Simulation summary

* ordered Cd₀.₈Zn₀.₂Se₀.₂Te₀.₈ (space group I4̄m2): PET-MAD-S 1.6+D3(BJ) (machine-learned potential) (remark: without LO-TO splitting) highest zone-center phonon frequency 188 cm⁻¹
* ordered YCuGe₀.₅Sn₀.₅ (space group P3m1): DFT (PBEsol) (remark: without LO-TO splitting) highest zone-center phonon frequency 215 cm⁻¹
* Co₃Ga₂ (space group P4/mmm): PET-OMat-S (machine-learned potential) (remark: without LO-TO splitting) highest zone-center phonon frequency 247 cm⁻¹
* ZnBi2O6 (space group P-31m): DFT (PBEsol) (remark: without LO-TO splitting) highest zone-center phonon frequency 535 cm⁻¹